the gas-phase dissociative ionization e⁻ + MoCl3(NMe2) → MoCl3⁺ + NMe2 + 2 e⁻ was studied in CCSD(T)//ωB97X-D3(BJ) (remark: not checked against measurements), where its thermochemical threshold energy at 0 K equals 11.96 eV.

the gas-phase ion-pair formation e⁻ + SiF2(NHtBu) → SiF2⁻ + NHtBu⁺ (rearranged) + e⁻ was studied in CCSD(T)//ωB97X-D3(BJ) (remark: not checked against measurements), where its thermochemical threshold energy at 0 K equals 7.11 eV.

dissociative ionization of gaseous MoO2Cl2(AsH3) into MoO2Cl(AsH3) + Cl⁺ + 2 e⁻ by electron impact was studied in CCSD(T)//ωB97X-D3(BJ) (remark: not checked against measurements; some of this molecule's thresholds have a large triples correction), where its thermochemical threshold energy at 0 K equals 16.33 eV.

the gas-phase dissociative electron attachment e⁻ + TePh2 → TePh⁻ + Ph was studied in ωB97M-V//ωB97X-D3(BJ) (remark: not checked against measurements), where its thermochemical threshold energy at 0 K equals 0.62 eV.

Within r2SCAN-D4//ωB97X-D3(BJ), the gas-phase ion-pair formation e⁻ + Nb(SiMe3)Cl4 → Nb(SiMe3)Cl3⁺ + Cl⁻ + e⁻ (remark: not checked against measurements; a ground state's spin is unsure) is found to have a thermochemical threshold energy at 0 K of 6.95 eV.

Within CCSD(T)//ωB97X-D3(BJ), electron ionization of gaseous B(CF3)2 with neutral loss of B(CF3) to leave CF3⁺ and 2 free electrons (remark: not checked against measurements) is found to have a thermochemical threshold energy at 0 K of 12.15 eV.

the gas-phase dissociative ionization e⁻ + Ti(NMe2)3(SMe) → Ti(NMe2)2(SMe)⁺ (rearranged) + NMe2 + 2 e⁻ was studied in r2SCAN-D4//ωB97X-D3(BJ) (remark: not checked against measurements), where its thermochemical threshold energy at 0 K equals 9.25 eV.

Within r2SCAN-D4//ωB97X-D3(BJ), the gas-phase dissociative electron attachment e⁻ + Mg(SiMe3)2 → Mg(SiMe3) + SiMe3⁻ (remark: not checked against measurements) is found to have a thermochemical threshold energy at 0 K of 1.37 eV.

Within ωB97M-V//ωB97X-D3(BJ), the gas-phase dissociative ionization e⁻ + Mo(NCMe)2 → Mo(NCMe)⁺ (rearranged) + MeCN + 2 e⁻ (NCMe: acetonitrile) (remark: not checked against measurements) is found to have a thermochemical threshold energy at 0 K of 7.11 eV.

the gas-phase dissociative ionization e⁻ + YEt2(NH2) → YEt2⁺ + NH2 + 2 e⁻ was studied in PBE0-D3(BJ)//ωB97X-D3(BJ) (remark: not checked against measurements), where its thermochemical threshold energy at 0 K equals 9.24 eV.

Within r2SCAN-D4//ωB97X-D3(BJ), the gas-phase dissociative ionization e⁻ + Ti(NHMe)(NMe2)3 → Ti(NMe2)3⁺ + NHMe + 2 e⁻ (remark: not checked against measurements) is found to have a thermochemical threshold energy at 0 K of 8.94 eV.

Within B2GP-PLYP-D3(BJ)//ωB97X-D3(BJ), the gas-phase dissociative electron attachment e⁻ + Ga(NH2)(NHtBu)2 → Ga(NH2)(NHtBu)⁻ + NHtBu (remark: not checked against measurements) is found to have a thermochemical threshold energy at 0 K of 2.11 eV.

Within B2GP-PLYP-D3(BJ)//ωB97X-D3(BJ), the gas-phase dissociative electron attachment e⁻ + SeH(NEt2) → SeH⁻ + NEt2 (remark: not checked against measurements) is found to have a thermochemical threshold energy at 0 K of -0.08 eV.

Within PBE0-D3(BJ)//ωB97X-D3(BJ), the gas-phase ion-pair formation e⁻ + Zr(OMe)4(PH3) → Zr(OMe)3(PH3)⁺ + OCH3⁻ + e⁻ (remark: not checked against measurements) is found to have a thermochemical threshold energy at 0 K of 7.77 eV.

Within r2SCAN-D4//ωB97X-D3(BJ), the gas-phase dissociative electron attachment e⁻ + CrO2(NMe2)2 → CrO2(NMe2) + NMe2⁻ (remark: not checked against measurements; the double hybrid and the other functionals disagree) is found to have a thermochemical threshold energy at 0 K of 2.16 eV.

the gas-phase dissociative electron attachment e⁻ + Hf(OMe)4(thf) → Hf(OMe)3(thf) + OCH3⁻ (thf: tetrahydrofuran) was studied in B2GP-PLYP-D3(BJ)//ωB97X-D3(BJ) (remark: not checked against measurements), where its thermochemical threshold energy at 0 K equals 3.68 eV.

the gas-phase dissociative electron attachment e⁻ + MoCl5(hmds) → MoCl5⁻ + hmds (hmds: bis(trimethylsilyl)amido) was studied in ωB97M-V//ωB97X-D3(BJ) (remark: not checked against measurements; far from the other functionals; the double hybrid and the other functionals disagree), where its thermochemical threshold energy at 0 K equals -3.06 eV.

Within CCSD(T)//ωB97X-D3(BJ), the gas-phase dissociative electron attachment e⁻ + SbH2(OSiMe3) → SbH(OSiMe3)⁻ + H (remark: not checked against measurements) is found to have a thermochemical threshold energy at 0 K of 1.32 eV.

the gas-phase dissociative electron attachment e⁻ + Y(OEt)3 → Y(OEt)2⁻ + OEt was studied in PBE0-D3(BJ)//ωB97X-D3(BJ) (remark: not checked against measurements; a structure keeps a stray imaginary mode), where its thermochemical threshold energy at 0 K equals 3.75 eV.

the gas-phase dissociative ionization e⁻ + IrCp(CO)(thf) → IrCp(thf) + CO⁺ + 2 e⁻ (thf: tetrahydrofuran) was studied in ωB97M-V//ωB97X-D3(BJ) (remark: not checked against measurements; a ground state's spin is unsure), where its thermochemical threshold energy at 0 K equals 16.91 eV.

Within PBE0-D3(BJ)//ωB97X-D3(BJ), gas-phase dissociative attachment (e + Cr(CO)5(OH2) → H2O + Cr(CO)5⁻) (remark: not checked against measurements) is found to have a thermochemical threshold energy at 0 K of -1.48 eV.

Within r2SCAN-D4//ωB97X-D3(BJ), the gas-phase dissociative electron attachment e⁻ + Mn(OH)(hfac) → Mn(OH)⁻ + hfac (hfac: hexafluoroacetylacetonato) (remark: not checked against measurements) is found to have a thermochemical threshold energy at 0 K of 3.84 eV.

the gas-phase ion-pair formation e⁻ + Hf(NMe2)(OH)2 → Hf(OH)2⁻ + NMe2⁺ (rearranged) + e⁻ was studied in ωB97M-V//ωB97X-D3(BJ) (remark: not checked against measurements), where its thermochemical threshold energy at 0 K equals 9.30 eV.

the gas-phase ion-pair formation e⁻ + Mn(OH)(acac) → Mn(acac)⁺ + OH⁻ + e⁻ (acac: acetylacetonato) was studied in B2GP-PLYP-D3(BJ)//ωB97X-D3(BJ) (remark: not checked against measurements), where its thermochemical threshold energy at 0 K equals 8.82 eV.